We ran HISS on an O vacancy with added H near the interface of HfO2/SiO2 on Si0.75Ge0.25(001) strained to Si (0.1 Å into the amorphous SiO2 from interface 1, the upper (001) face of Si0.75Ge0.25 against SiO2) (remark: one site in one model; not checked against measurements) and found that its passivation reaction energy (negative if exothermic) exchanging atoms with H2 molecules (Fermi level at mid-gap of Si0.75Ge0.25) is 0.70 eV.

We ran CCSD(T)//PBE0-D3(BJ) on the gas-phase reaction Ta(NtBu)F3 → Ta(NtBu)F2 + F and found that its bond dissociation enthalpy at 298 K is 624.4 kJ/mol.

We ran rev-vdW-DF2//r²SCAN+rVV10 on the etch step (*O)3Si(CH3) + HF(g) + H2O(g) → (*O)3SiF + CH4(g) + H2O(g) (HF replacing CH3, with H2O as the proton's relay) on amorphous SiO2 with 4.1 Si-CH3 per nm² (at a site where one Si atom starts bonded to O at 1.62, O at 1.64, O at 1.67, C at 1.85 Å, 1.45 nm² cell) (remark: not checked against measurements; may include the release of crowding strain; one patch of a glass that a learned potential made; one site of one small amorphous model) and found that its reaction energy (from the separated reactants to the separated products) is -1.58 eV, its reaction energy (from the separated reactants to the adsorbed products, before desorption) is -1.92 eV and its desorption energy of both gaseous products is 0.34 eV.

When an ordered monolayer of the thiol C11H22S (R-SH → RS* + ½ H2, R = undec-10-enyl) on Mo(110) (clean surface) (4.77 molecules per nm², 1 per cell) is calculated with rev-vdW-DF2 (remark: this kind of calculation missed its lab check; such tilts were far too large), the tilt of the tails from the surface normal is 34 degrees.